Computed values

Calculations on the Ir interstitial (Ir_i) in gallium(III) arsenide (GaAs) (total magnetization (μB): 1 for q = +2, 2 for q = +1) with DD-r2SCAN (remark: the spin is unsure; such values missed their lab check) yield a full width at half maximum of the emission band at 0 K for electron capture at charge +2 of 0.10 eV.
With r2SCAN+rVV10, we obtain for Lu-doped wurtzite AlN with Lu on 8.33% of cation sites ((0001) layer biaxially strained by +2%, one Al44Lu4N48 quasirandom cell, no configurational averaging) an average Born effective charge of Al perpendicular to the c axis of 2.56 e, a Z*33(Al), mean, with axis 3 along c of 2.74 e, an average Born effective charge of Lu perpendicular to the c axis of 2.80 e, a Z*33(Lu), mean, with axis 3 along c of 3.20 e, an average Born effective charge of N perpendicular to the c axis of -2.58 e and a Z*33(N), mean, with axis 3 along c of -2.78 e.
With PBEsol on r2SCAN+rVV10 geometries, we obtain for (La, Al) co-substituted perovskite SrTiO3 (1 La on Sr sites and 1 Al on Ti sites per 4 formula units) (lowest in energy of the configurations sampled, (001) film biaxially strained by -2%, P2 structure, pseudocubic setting a ≤ b) (remark: not checked against measurements; for one orientation of the dopants) a mean Born effective charge Z*aa of O of -2.92 e, a site-averaged b-axis Born effective charge of oxygen of -2.99 e and an average Born effective charge of O along the c axis of -2.90 e.
Calculations on the reaction Hf-O + HBr → Hf-Br + H-O of one molecule with one Hf-O bond in HfO2 (amorphous) (at one 2.21 Å bond picked as typical, with the attacked Hf bonded to 6 O, and the leaving O to 4 Hf at angles of 92°, 97° and 121° to the bond, in the product) with r2SCAN+rVV10 (remark: a learned potential made the glass; other bonds change too; the molecule falls apart with no barrier) yield an internuclear distance r between the attacked hafnium and the leaving oxygen of 4.01 Å, a r(Hf_attacked–Br_molecule) of 2.91 Å, a d(Br_molecule–H_transferred) of 2.56 Å and an internuclear distance r from the migrating H to the leaving-group O of 0.98 Å.
Calculations on Hf on Mo's site in free-standing monolayer 2H-MoSe2 with HSE yield an equilibrium charge state at midgap of -1 e, a maximum stable defect charge q_max of 0.00 e and a stable charge state, min. of -2 e.
With GGA-PBEsol, we obtain for Pd2B (Pnnm) (remark: not checked against measurements) a combined area of the spin-up and spin-down Fermi surfaces of 25.8 Å⁻², a ⟨vF⟩ of 7.93 ×10⁵ m/s and a DOS at EF of 0.269 states/(eV atom).
With r2SCAN ΔSCF on r2SCAN+rVV10 geometries, we obtain for a Ga atom (in C4H10Ga; bonded to 2 C, and to Cl of the surface) of reacted GaEt3 (split into C4H10ClGa (with Cl from the slab, with no bond to the surface) and C2H5 (on Si)) on chlorine-passivated Si(100)-2×1 surface with a single Cl on every dimer atom (adsorbate coverage of 0.85 per nm²) (remark: its lab check passed, but had no case like this; its calibration, in a metal, may not carry over; other products may be lower) a Ga 2p3/2 binding energy (referenced to the vacuum level of the adsorbate-free surface, calibrated to one measured line) of 1122.62 eV.
With CCSD(T)//ωB97X-D3(BJ), we obtain for gaseous LiH (name: lithium hydride) (remark: more diffuse functions might bind the anion more) an adiabatic electron affinity (EA_a) of 0.33 eV.
Calculations on amorphous SiO2 with 2.1 OSiMe3 and 2.1 OH per nm² with HSE06//r2SCAN+rVV10 (remark: one small patch, and a learned potential made the glass; the surface is metastable, as it has a lower form; a thin slab's edges, which may be those of its other face) yield a valence band edge energy on the absolute vacuum scale of -7.66 eV.
With HSE06-D3(BJ) on r2SCAN+rVV10 geometries, we obtain for one Ne atom on a free-standing trigonal prismatic (1H) WS2 monolayer with one top-plane S atom removed (in its physisorption well on the upper side) a theoretical Γ-point band gap (80-atom sheet supercell) of 1.93 eV.
Calculations on an O atom (bonded to 1 In and 2 Ga; to 2 In and 2 Ga without the defect; 2.92 Å from the defect) at an O vacancy holding two H (charge +2; as one H on metal and a hydroxyl; the missing O was bonded to 2 In and 2 Zn; nearest metals Zn at 1.9 Å, Zn at 2.0 Å, In at 2.3 Å, In at 2.7 Å and Ga at 3.5 Å) in a-InGaZnO4 at a low density of 5.24 g/cm³ with r²SCAN (remark: not checked against measurements; a learned potential made the glass; without the cell's charged background, about 0.2 eV higher per unit of positive charge; with the core hole its sign may differ) yield an O 1s binding energy shift in the initial-state approximation, relative to the O mean in the pristine film of 0.44 eV and an O 1s binding energy shift in the initial-state approximation, relative to the same atom without the defect of -0.12 eV.
With ωB97X-D3(BJ), we obtain for RhCl(PF3)2 + SiH2 → Rh(SiH2Cl)(PF3)2 (insertion, gas phase) an activation entropy at 298 K and 1 bar relative to the separated reactants on the singlet surface of -173.7 J/(mol K) and a ΔZPE‡ (singlet, relative to separated reactants) of 12.3 kJ/mol.
Calculations on a Zn atom (bonded to 4 O; to 5 O without the defect; 2.18 Å from the defect) at an O vacancy (charge +2; the missing O was bonded to 4 Zn; nearest metals Zn at 2.2 Å, Zn at 2.3 Å, Zn at 2.5 Å, Zn at 2.6 Å and Zn at 2.7 Å) in amorphous oxide with a metal composition of In:Ga:Zn = 1:3:6 with r²SCAN (remark: not checked against measurements; a learned potential made the glass; without the cell's charged background, about 0.2 eV higher per unit of positive charge; with the core hole its sign may differ) yield a Zn 1s binding energy shift in the initial-state approximation, relative to the Zn mean in the pristine film of 0.73 eV and a Zn 1s binding energy shift in the initial-state approximation, relative to the same atom without the defect of 0.80 eV.
With HSE, we obtain for H_i near the SiO2/Si-strained Si0.75Ge0.25(001) interface (2.0 Å inside a-SiO2 from interface 2, coordinated by 1 O (q = +1) or 1 H (q = -1)) (remark: one site in one model; the defect moves or rebonds away from this site; its depth differs with its charge) a net magnetic moment (spin only) in charge state -1 of 0.00 μB, a nearest-neighbour distance of the H atom (H–H), q = -1 of 0.739 Å and an intrinsic atomic orbital (IAO) partial charge of H in charge state -1 of -0.03 e.
Calculations on HfCl4 adsorbed on a full inhibitor layer of trimethoxy(propyl)silane (bound by Si(nPr)(OMe)3 + H* → SiC5H13O2* + CH4O; 1.8 per nm²) on TiN(111), with a full layer of O in the places of the next N, and H on one O in three (1.62 nm² cell) with r2SCAN+rVV10 (remark: not checked against measurements) yield a molecular ΔE_ads (negative for binding) of -0.62 eV.
With optB88-vdW//rev-vdW-DF2, we obtain for the elementary step cyclo[C(C(CH2)2)CH(O)CHC(CH)CHCH]* -> cyclo[C(C(CH2)2)CH(O)CHC(C)CHCH]* + H* on the Ru(0001) surface (remark: not checked against measurements) a reaction energy with each species adsorbed separately of -0.22 eV.
Calculations on a Zn atom (neighbours O at 1.93, 1.97, 2.03 and 2.08 Å; nearest metal Zn at 2.86 Å; 4.25 Å from the defect) at an O vacancy (charge +1; the missing O was bonded to 2 Ga and 1 Zn; nearest metals Ga at 1.6 Å, Ga at 1.9 Å, Zn at 2.2 Å, Zn at 3.0 Å and Zn at 3.4 Å) in Ga-Zn-O in the amorphous phase (Ga:Zn at. ratio 1:5) with r²SCAN (remark: a learned potential made the glass; the structure isn't a minimum in HSE06; this form is never the stable one in HSE06) yield a l = 0 component of the spin population in the atom's PAW augmentation sphere of 0.002 electrons, a p-orbital spin population in the atom's PAW sphere of 0.002 electrons and a d-projected spin population within the atomic PAW sphere of 0.001 electrons.
Calculations on the conversion of adsorbed HCOOH and adsorbed chlorine into adsorbed HCOO and adsorbed HCl on Co(0001) with harmonic transition-state theory on rev-vdW-DF2 (remark: this method missed its lab check on barriers) yield a log10(kf/s⁻¹) at 200 °C, per site at unit coverages of 4.7, a log10(kf/s⁻¹) at 300 °C, per site at unit coverages of 6.4, a log10(kf/s⁻¹) at 400 °C, per site at unit coverages of 7.6 and a log10 of the backward rate constant in site⁻¹ s⁻¹ at 300 °C and unit coverages of 12.9.
Calculations on gaseous InH2(py) (name: dihydrido(pyridine)indium) with ωB97M-V//ωB97X-D3(BJ) (remark: not checked against measurements) yield an adiabatic EA (anion relaxes to weakly associated fragments) of 1.05 eV.
Calculations on rutile-type TiO2 with 7 Sn substituted for Ti per 8 formula units (one quasi-random cell, stress-free, space group Immm, the ideal rutile cell's axes a ≤ b) with GGA-PBEsol (remark: the same calculation in r2SCAN+rVV10 missed its lab check; undoped rutile TiO2 comes out much too soft) yield a soft phonon frequency for polarization along a of 199 cm-1, a soft-mode wavenumber along b of 199 cm-1, a soft-mode frequency along the c axis of 392 cm-1, a ratio of the soft-mode dielectric strength to the ionic permittivity along a of 0.12, a fraction of the b-axis ionic permittivity due to the soft mode of 0.12 and a proportion of the ionic dielectric response along c arising from the soft phonon of 0.81.
With transition-state theory on rev-vdW-DF2//r2SCAN+rVV10, we obtain for the reaction AlCl3 → AlCl2* + Cl* at a full inhibitor layer of (dimethylamino)trimethylsilane (bound by SiMe3(NMe2) → SiC5H14N* + ½ H2; 2.0 per nm²), less one molecule per cell, on clean tungsten (110) surface (1.48 nm² periodic slab, gas held at 10 Pa) (remark: not checked against measurements; the product can fall back, so it assumes a further step that takes 1 s; with estimated vibrations) a common logarithm of the net per-site reaction rate in s⁻¹ at 150 °C, competition from other reactions ignored of -0.3, a common logarithm of the net per-site reaction rate in s⁻¹ at 250 °C, competition from other reactions ignored of -0.2 and a common logarithm of the net per-site reaction rate in s⁻¹ at 350 °C, competition from other reactions ignored of -0.2.
Calculations on H2O adsorbed on N-terminated ε-TaN(10-11) with RPBE//rev-vdW-DF2 (remark: the same calculation in rev-vdW-DF2 missed its lab check on binding energies) yield a harmonic ΔG_ads at 200 °C, 10 Pa of 0.33 eV, a harmonic ΔG_ads at 300 °C, 10 Pa of 0.56 eV and a harmonic ΔG_ads at 400 °C, 10 Pa of 0.78 eV.
Calculations on an In atom (bonded to 5 O; 3.91 Å from the defect) at interstitial H (charge +1; as a hydroxyl; nearest metals Zn at 2.2 Å, In at 2.5 Å, In at 2.5 Å, Zn at 2.7 Å and In at 2.8 Å) in In-Zn-O in the amorphous phase (In:Zn at. ratio 5:1) with r²SCAN (remark: such values missed their lab check, which had only other elements; a learned potential made the glass) yield a ¹¹⁵In nuclear quadrupole coupling constant (C_Q) of -186 MHz and a η (EFG) of 0.63.
Calculations on thermal ALD of TiSi2 on Si-terminated C49-TiSi2(021) (axes a < c < b) from TiCl4, then SiH4, then H2 (doses: 10 Pa for 2 s then 100 Pa for 10 s then 100 Pa for 10 s, with 5 s purges) with a mean-field microkinetic model on r2SCAN+rVV10//rev-vdW-DF2 (worse than guessing on published processes) (remark: this model missed its lab check; some by-products' volatility is assumed; no growth of TiSi2; that may be false, as this functional puts deposition too far uphill) yield a net GPC (Si, 400 °C) of 0.29 atoms/nm² and a net GPC (Ti, 400 °C) of 0.14 atoms/nm².